Simulation summary

Formula & Space group & Method & Density of states within about 0.4 eV of the Fermi energy [states/eV per atom] & Largest local magnetic moment (spin contribution) [μB] \\
\hline
TaRe3S6Te2 & P-6m2 & DFT-LDA & 0.665 & 0.000 \\